DFT results

## aluminum germanide (Al6Ge5) [R-3c, No. 167], As dopant on a Ge site (As_Ge) (6-fold site), site fraction 1/30
r2SCAN results
ΔE_sub: 0.11 eV

## BaV3O8 [P21/m], Mn substituting for V (site 1 of 3), 1 in 12
r2SCANh results
remark: doubtful
theoretical widest DOS gap near the Fermi level EF: 0.817 eV

## AgAlS2 [P3m1], Pt substituting for Al, 1 in 9
r2SCAN results
ΔE_sub: 2.84 eV

## ordered HgSe0.5S0.5 [P21/m, No. 11]
PBEsol+D3 results
remark: doubtful
directionally averaged hole effective mass (harmonic mean): 0.692 m0